DFT results

- beta-GaSe (P63/mmc), +2.25% shear strain between [1-100] and [0001]: PBE+D3(BJ) hole mass (harmonic mean over directions) 0.216 m_e, energy relative to the unstrained cell 0.360 meV/atom, shear stress 0.209 GPa [observed: unstrained GaSe (hexagonal, P63/mmc): hole mass = 0.8 m_e (in the basal plane)]
- WTiO₅ (Pmc2₁), +2.25% shear strain between [001] and [010]: GGA-PBE (remark: doubtful: the cell may not be fully relaxed) hole mass (harmonic mean over directions) 1.738 m_e
- ordered Sc₀.₈In₀.₂N (Immm), +1.5% biaxial strain in the (100) plane, other dimensions held: GGA-PBEsol hole mass (harmonic mean over directions) 0.482 m_e, energy relative to the unstrained cell 7.568 meV/atom, mean in-plane stress, positive in tension 7.131 GPa
- SnAl₂SrO₆ (I-42m): PBE+D3 hole mass (harmonic mean over directions) 1.211 m_e
- h-boron nitride, +2% uniaxial strain along [0001]: optB88-vdW (remark: doubtful) hole mass (harmonic mean over directions) 1.006 m_e
- Ag2Cu2OS (Cmm2), -2% uniaxial strain along [100]: GGA-PBE hole mass (harmonic mean over directions) 0.365 m_e, energy relative to the unstrained cell 0.525 meV/atom, uniaxial stress, positive in tension -0.411 GPa
- NbTaO₅ (P2₁/m), -1.2% uniaxial strain along [010]: GGA-PBE hole mass (harmonic mean over directions) 2.118 m_e, energy relative to the unstrained cell 2.245 meV/atom, uniaxial stress, positive in tension -4.088 GPa
- Ga₃Al₃Sb₃Bi₂As (Cm), at 4.5 GPa: DFT-LDA hole mass (harmonic mean over directions) 0.140 m_e
- W₂ZnMgO₈ (P2), +3% biaxial strain in the (001) plane: PBE+U hole mass (harmonic mean over directions) 2.701 m_e
- hafnium(IV) silicate (HfSiO₄) (R-3m), -1.5% biaxial strain in the (0001) plane: r2SCAN meta-GGA (remark: doubtful) hole mass (harmonic mean over directions) 1.971 m_e
- GeSi₂O₆ (C222), +3% uniaxial strain along [001]: GGA-PBEsol (remark: doubtful) hole mass (harmonic mean over directions) 2.490 m_e
- Zn₄Se₂STe (Pm), -0.75% biaxial strain in the (010) plane: PBE+D4 hole mass (harmonic mean over directions) 0.249 m_e
- α-plumbous oxide: LDA (VWN) hole mass (harmonic mean over directions) 2.612 m_e
- AlGaIn₂O₆ (R3): GGA-PBE (remark: doubtful) hole mass (harmonic mean over directions) 1.905 m_e
- CsSrBr3 (Pnma): r²SCAN+D3(BJ) (remark: doubtful) hole mass (harmonic mean over directions) 4.342 m_e
- Mg₃SSeTe (P3m1), +0.5% uniaxial strain along [11-20]: GGA-PBE hole mass (harmonic mean over directions) 0.485 m_e, energy relative to the unstrained cell 0.094 meV/atom, uniaxial stress, positive in tension 0.221 GPa
- AlSc₂N₃ (Immm), +1% biaxial strain in the (001) plane, other dimensions held: GGA-PBEsol hole mass (harmonic mean over directions) 0.403 m_e, energy relative to the unstrained cell 3.475 meV/atom, mean in-plane stress, positive in tension 5.302 GPa
- ordered CuCl₀.₅I₀.₅ (P3m1): LDA (VWN) hole mass (harmonic mean over directions) 0.393 m_e
- VNb₂TaO₁₀ (Pm), at 4 GPa: GGA-PBEsol hole mass (harmonic mean over directions) 2.309 m_e
- rocksalt silver monobromide, -1% biaxial strain in the (111) plane: AM05 (remark: doubtful) hole mass (harmonic mean over directions) 0.529 m_e [observed: unstrained AgBr (Fm-3m): hole mass = 0.79 m_e (single crystal, polaron mass; one of two values from band anisotropy, cyclotron resonance)]
- Sn₂Mg₃O₅ (I4/mmm): GGA-PBEsol hole mass (harmonic mean over directions) 0.860 m_e
- Zn3SeTe2 (P3m1), -2% biaxial strain in the (0001) plane: GGA-PBEsol hole mass (harmonic mean over directions) 0.227 m_e, energy relative to the unstrained cell 7.777 meV/atom, mean in-plane stress, positive in tension -2.349 GPa
- SnSi₅C₆ (Cm), -3.6% biaxial strain in the (001) plane, other dimensions held: GGA-PBEsol hole mass (harmonic mean over directions) 0.776 m_e, energy relative to the unstrained cell 50.41 meV/atom, mean in-plane stress, positive in tension -21.28 GPa
- WMoS4, sheet, +2% uniaxial strain in its plane, at right angles to a shortest lattice vector, other dimensions held: GGA-PBE hole mass (harmonic mean over directions) 0.461 m_e